{"compound": "SiH3OC(CH3)(CHC(CH3)(O)) adsorbed on Pt(111)", "method": "rev-vdW-DF2", "remark": "a lower, chelated state may have been missed", "closest O(ads)–Pt(surf) contact [Å]": 2.23, "closest C(ads)–Pt(surf) contact [Å]": 2.20, "closest H(ads)–Pt(surf) contact [Å]": 1.94, "maximum C-C bond length within the adsorbate [Å]": 1.50, "length of the longest C-O bond within the adsorbed species [Å]": 1.33, "d_O–Si of the adsorbed species [Å]": 1.71}